Sr$_2$Ag (space group I4/mmm, no. 139) | vdW-DF-cx | magnetization M: 0.00 μB per atom
Pd2GeSb (space group P-6m2) | PBEsol | magnetization M: 0.00 μB per atom
BaAsS$_3$ (space group P2$_1$/c, no. 14) | r2SCAN+rVV10 | magnetization M: 0.00 μB per atom
Sr$_2$BiInO$_6$ (space group R$\bar{3}$, no. 148) | rev-vdW-DF2 | magnetization M: 0.00 μB per atom